DFT results

Crystal & Space group & System & Method & Remark & Result & lab value \\
\hline
Sn3GeO8 & C222 & - & GGA-PBEsol & - & mean electron mass 0.22 m_e & - \\
Pd4NiCuGa2 & P4/mmm & - & GGA-PBEsol & doubtful: the cell is unstable against strain in DFT & elastic constant C11 306.5 GPa; elastic constant C12 85.73 GPa; elastic constant C13 165.4 GPa; elastic constant C33 254.6 GPa; elastic constant C44 90.45 GPa & - \\
LaAu6Si2 & P4/mmm & biaxially strained by +0.8% in the (001) plane & CHGNet 0.3.0 (machine-learned potential) & - & energy relative to the unstrained cell 0.254 meV/atom; mean in-plane stress, positive in tension 0.251 GPa & - \\
Mo6AgSe8 & R-3 & - & GFN1-xTB (tight binding) & - & calculated band gap 0.00 eV & band gap = 0 eV (Chevrel phase, a metal, no gap) \\
Ni5In & Cmmm & spin-unpolarized & WC & doubtful: it includes the strain energy of another functional's geometry & energy relative to the ferromagnetic start 5.21 meV per Ni atom & - \\
NiAu3In & I4mm & +2% biaxial strain in the (100) plane & r²SCAN & - & lattice constant c 17.60 Å; density 14.96 g/cm³; mean distance to the nearest neighbour 2.758 Å; shortest distance from Au to its first shell of neighbours 2.636 Å; longest distance from Au to its first shell of neighbours 3.362 Å; strain normal to the (100) plane -3.522 % & - \\
Ti3Sn & Pm-3m & +1.6% biaxial (001) strain at constant perpendicular cell length & vdW-DF2 & - & mean Fermi velocity 1.599 10⁵ m/s; energy relative to the unstrained cell 5.207 meV/atom; mean in-plane stress, positive in tension 3.121 GPa & - \\
Sr2NiO4 & I4/mmm & AFM, alternating (001) planes & GGA-PBEsol & - & lattice constant a 3.783 Å; lattice constant c 12.27 Å; density 5.634 g/cm³; mean distance to the nearest neighbour 2.066 Å & - \\
Mo2RhPt & Cmmm & +4.5% shear strain between [100] and [010] & r²SCAN & - & mean distance to the nearest neighbour 2.715 Å; shortest distance from Pt to its first shell of neighbours 2.715 Å; longest distance from Pt to its first shell of neighbours 2.828 Å & - \\
Sr2AlNbO6 & P4/mmm & +1% uniaxial strain along [001] & HSE & - & calculated smallest direct gap 2.560 eV; energy relative to the unstrained cell 0.775 meV/atom; uniaxial stress, positive in tension 2.249 GPa & - \\
Ni4N3 & I4/mmm & - & PBEsol+DMFT & - & largest lasting moment of a d shell in the paramagnet 0.297 μB; largest instantaneous moment of a d shell 1.284 μB; mass enhancement of the quasiparticles 1.655 & - \\
BaAl2ZrO6 & R32 & pressure: 3 GPa & r²SCAN & - & change in volume -1.612 % & - \\
Fe5Pt2PdNi2 & P4/mmm & biaxially strained by -2.4% in the (100) plane & GGA-PBEsol & - & lattice constant c 17.57 Å; density 12.37 g/cm³; mean distance to the nearest neighbour 2.492 Å; shortest distance from Fe to its first shell of neighbours 2.444 Å; longest distance from Fe to its first shell of neighbours 2.668 Å; strain normal to the (100) plane 1.774 % & - \\
NbW6Al & R-3m & - & GGA-PBEsol & - & bulk modulus 272 GPa & - \\
CdMg7S6Se2 & P3m1 & - & GGA-PBEsol & - & calculated smallest direct gap 2.287 eV & - \\
CH3F2NOS & P-1 & biaxially strained by -2% in the (100) plane & HSE06+D3 & - & calculated smallest direct gap 7.071 eV; energy relative to the unstrained cell 0.902 meV/atom; mean in-plane stress, positive in tension -0.258 GPa & - \\